Simulation summary

With r²SCAN+rVV10, we obtain for the (100) surface of (XeF<sub>2</sub>)(N<sub>2</sub>O<sub>4</sub>) (P-1) (remark: may be polar) an E<sub>surf</sub> of 0.4 J/m².
With DFT-r2SCAN, we obtain for the (110) surface of CaScAlSiO<sub>6</sub> (P2<sub>1</sub>/c) an E<sub>surf</sub> of 1.3 J/m².
Calculations on the (10-1) surface of RbLiZn3O4 (Cm) with DFT-r2SCAN (remark: may be polar) yield an E<sub>surf</sub> of 0.7 J/m².
With DFT-r2SCAN, we obtain for the (310) surface of La<sub>5</sub>B<sub>2</sub>N<sub>6</sub> (C2/m) an E<sub>surf</sub> of 1.1 J/m².
Calculations on the (10-1) surface of Tb<sub>3</sub>As<sub>2</sub>S (C2/m) with r²SCAN+rVV10 yield an E<sub>surf</sub> of 0.9 J/m².
With DFT-r2SCAN, we obtain for the (21-30) surface of ScTi (P-6m2) an E<sub>surf</sub> of 1.4 J/m².
Calculations on the (11-1) surface of SbNS<sub>2</sub>F<sub>6</sub> (C2/m) with r²SCAN+rVV10 yield an E<sub>surf</sub> of 0.2 J/m².
With r²SCAN+rVV10, we obtain for Ag₂HgSnTe₃S(0 0 1) surface (No. 8) an E<sub>surf</sub> of 0.3 J/m².
Calculations on the (201) surface of InSbSe (Pnma) with r²SCAN+rVV10 (remark: may be polar) yield an E<sub>surf</sub> of 0.6 J/m².
With DFT-r2SCAN, we obtain for the (210) surface of ScPtAl (Pnma) an E<sub>surf</sub> of 1.5 J/m².
Calculations on the (130) surface of BaYCuS3 (Cmcm) with DFT-r2SCAN yield an E<sub>surf</sub> of 0.5 J/m².
Calculations on the (201) surface of NaPbF<sub>3</sub> (Pnma) with DFT-r2SCAN yield an E<sub>surf</sub> of 0.3 J/m².
With DFT-r2SCAN, we obtain for the (11-23) surface of Y<sub>2</sub>Fe<sub>12</sub>Co<sub>5</sub> (R-3m) an E<sub>surf</sub> of 2.1 J/m².
Calculations on the (101) surface of Ba<sub>3</sub>TiTa<sub>4</sub>O<sub>15</sub> (Pc) with DFT-r2SCAN (remark: perhaps lowered by a distortion) yield an E<sub>surf</sub> of 1.1 J/m².
Calculations on the (111) surface of Ti<sub>6</sub>TaRh<sub>5</sub> (P4/mmm) with DFT-r2SCAN yield an E<sub>surf</sub> of 2.0 J/m².
With r²SCAN+rVV10, we obtain for the (110) surface of SnH<sub>6</sub>S<sub>2</sub>Cl<sub>6</sub> (P2<sub>1</sub>3) an E<sub>surf</sub> of 0.1 J/m².
Calculations on the (11-24) surface of KAuTe (P6<sub>3</sub>/mmc) with r²SCAN+rVV10 yield an E<sub>surf</sub> of 0.4 J/m².
Calculations on the (011) surface of Ca<sub>2</sub>Pt<sub>2</sub>Ag (Immm) with DFT-r2SCAN yield an E<sub>surf</sub> of 1.1 J/m².
With DFT-r2SCAN, we obtain for the (201) surface of BiMg<sub>2</sub>O<sub>2</sub>(AsO<sub>4</sub>) (Cmcm) an E<sub>surf</sub> of 0.9 J/m².
Calculations on the (01-11) surface of Sc<sub>4</sub>In<sub>2</sub>O<sub>9</sub> (P-3c1) with DFT-r2SCAN yield an E<sub>surf</sub> of 1.6 J/m².
With r²SCAN+rVV10, we obtain for the (110) surface of VSbO<sub>4</sub> (Pbcn) an E<sub>surf</sub> of 0.3 J/m².
With r²SCAN+rVV10, we obtain for the (11-20) surface of ordered Ga<sub>0.5</sub>Al<sub>0.5</sub>Sb (R3m) an E<sub>surf</sub> of 0.7 J/m².
With DFT-r2SCAN, we obtain for the (20-21) surface of WCo<sub>3</sub> (P-6m2) an E<sub>surf</sub> of 2.1 J/m².
With r²SCAN+U, we obtain for the (011) surface of BaNd<sub>2</sub>NiO<sub>5</sub> (Immm) an E<sub>surf</sub> of 1.0 J/m².